Calculated properties

Formula  Symmetry  Theory  Result
CoCr2SeS3  Imm2  r2SCAN  elastic constant C44 51.3 GPa; elastic constant C55 53.0 GPa; elastic constant C66 34.4 GPa
Sr2Ir2ZnGa  Ibam  r2SCAN  electric field gradient (EFG) V_zz at strontium nuclei -0.96 ×10²¹ V/m²; Sr-site field-gradient asymmetry parameter 0.22; Sr quadrupolar coupling constant C_Q (absolute value) 7.10 MHz; maximum strontium nuclear quadrupole resonance (NQR) frequency 1.18 MHz; electric field gradient (EFG) V_zz at zinc nuclei 1.33 ×10²¹ V/m²; Zn-site field-gradient asymmetry parameter 0.16
AsN  C2/m  r2SCAN+rVV10  N–N nearest-neighbor distance 1.09 Å; As–As nearest-neighbor distance 2.47 Å
CrNi5Zn4  P4/mmm  r2SCAN  elastic constant C11 265 GPa; elastic constant C12 82.2 GPa; elastic constant C13 151 GPa; elastic constant C33 213 GPa; elastic constant C44 129 GPa; elastic constant C66 69.4 GPa